We ran SevenNet-0 (machine-learned potential) on AgCu5Sn2 [Pm] (+0.5% biaxial strain parallel to (001)) and found that its elastic strain energy is 0.232 meV per atom and its average in-plane stress (tensile positive) is 0.493 GPa.
We ran PET-OMat-S (machine-learned potential) on AlN2Y [P3m1] and found that its K_0 is 131 GPa.